Simulation summary

Calculations on W on Ru's site in amorphous Ru46W28N26 (mean over sites) with r2SCAN (remark: not checked against measurements; a learned potential made the glass; only 2 sites gave a value; sites were chosen for an easy hop of the host's atom) yield a hopping barrier to a neighbouring vacant Ru site of 1.05 eV.

With r2SCAN, we obtain for Ru-site Sb in amorphous Ru$_{50}$Zr$_{50}$ (mean across local environments, one per site) (remark: not checked against measurements; a learned potential made the glass; sites were chosen for an easy hop of the host's atom) a hopping barrier to a neighbouring vacant Ru site of 0.96 eV.

With r2SCAN, we obtain for amorphous Ru$_{46}$W$_{28}$N$_{26}$ with one Ru atom replaced by V (mean across local environments, one per site) (remark: not checked against measurements; a learned potential made the glass; other atoms move most in some hops; some hops don't start from their lowest state; only 2 sites gave a value; sites were chosen for an easy hop of the host's atom) a hopping barrier to a neighbouring vacant Ru site of 0.29 eV.